Simulation summary

IrAgCu2Ga4 in P3m1, No. 156, with the lattice vectors of IrAgCu2Al4 by DFT-r2SCAN → mean density of states in a window of roughly ±0.2 eV centred on EF 0.211 states/eV per atom
6R-tantalum diselenide, at 1.5 GPa by r²SCAN+D3(BJ)-ATM → mean density of states in a window of roughly ±0.2 eV centred on EF 0.579 states/eV per atom